Computed values

At the G₀W₀@r2SCAN level, α-VO(SO4) (P4/n) (start: r²SCAN) shows a band gap by G0W0 from r2SCAN of 3.71 eV, a least direct gap within one spin by G0W0 from r2SCAN of 3.80 eV, a splitting of the conduction edge between the spins by G0W0 from r2SCAN of 0.61 eV and a splitting of the valence edge between the spins by G0W0 from r2SCAN of 2.24 eV.
At the r2SCAN meta-GGA level, Ag3Pt (Pm-3m) shows a volume of 17 Å³/atom.
According to DD-RSH-CAM with spin-orbit coupling, AgCdGaTe3 (Cc) has a calculated excess of the least direct gap over the band gap by DD-RSH-CAM of 0.00 eV.
At the r2SCAN+rVV10 level, the BaO4(130) surface (C2/c) shows a surface energy of 0.4 J/m2.
At the PBEsol+DMFT at 600 K with no U on the anions, paramagnetic, at long wavelengths level, Ti3FeRbO8 (Cm) (double counting: following, bands: pbesol, kelvin: 600, wavelength: 633) shows a long-wave refractive index by DMFT of 2.476.
According to r2SCAN meta-GGA, BeGeP2 (I-42d) (temperature: 300, carriers: holes, doping: 19) has a mobility of holes at 300 K by AMSET along the second-best axis of 480 cm²/(V s), a share of polar phonons in the pure crystal's scattering of holes at 300 K of 78 %, a rate at which polar phonons scatter holes in the pure crystal at 300 K of 6.9 per ps, a mobility with 10¹⁹ holes per cm³ at 300 K by AMSET of 149 cm²/(V s), a conductivity with 10¹⁹ holes per cm³ at 300 K by AMSET of 238 S/cm and a peak power factor with holes at 300 K by AMSET along the best axis of 45.1 μW/(cm K²).
At the Boltzmann equation in r2SCAN+U level, Cu5O10As2 (P-1) (temperature: 300) (remark: without scattering by spins) shows a mean lattice thermal conductivity in r2SCAN+U at 300 K of 2.45 W/(m K), a lattice thermal conductivity in its worst direction at 300 K by the Boltzmann equation in r2SCAN+U of 1.59 W/(m K) and a ratio of the best direction's lattice thermal conductivity to the worst's at 300 K by the Boltzmann equation in r2SCAN+U of 2.31.
At the AMSET without the carriers' screening of phonons (r2SCAN's bands fitted to HSE06's, with spin-orbit coupling) level, chalcopyrite MgSiP2 shows a mobility of electrons at 600 K by AMSET of 102 cm²/(V s), a peak power factor with electrons at 600 K by AMSET of 9.7 μW/(cm K²), a Seebeck coefficient with 10¹⁹ electrons per cm³ at 600 K by AMSET of -249 μV/K, a peak figure of merit with electrons at 600 K for an assumed lattice of 0.38, a mobility of electrons at 600 K by AMSET along the second-best axis of 102 cm²/(V s) and a rate at which polar phonons scatter electrons in the pure crystal at 600 K of 43.7 per ps.
According to r2SCAN+rVV10, AuLaSb2 (P4/nmm) has an energy of formation of -0.9 eV/atom.
According to r2SCAN meta-GGA, MgMnTe2 (I-42d) has a shear modulus of 13 GPa and a Young's modulus of 35 GPa.
At the vdW-DF-cx level, GeSb2Se4 (R3m) shows a net moment of 0.0 μB/atom.
At the r2SCAN meta-GGA level, the B6P(0001) surface (R-3m) (remark: may be polar) shows a surface energy of 3.1 J/m2.
At the r2SCAN meta-GGA level, the PtFe5(010) surface (Cmmm) shows a surface energy of 2.5 J/m2.
According to r2SCAN meta-GGA, the (11-1) surface of ZnSnSbP (Cc) has a surface energy of 0.6 J/m2.
At the r2SCAN meta-GGA level, SnIn4S8 (R3m) (gap: own, wavelength: 589, thickness: 500) shows a calculated height of the onset of absorption above the band gap of 0.97 eV, a calculated Kane energy of the transition across the least direct gap of 0.11 eV, a refractive index at 589 nm of 2.73 and a birefringence at 589 nm of 0.026.
At the HSE06 hybrid DFT level, Tm2O2CN2 (P-3m1) (remark: 4f levels left out) shows a calculated band gap of 5.3 eV.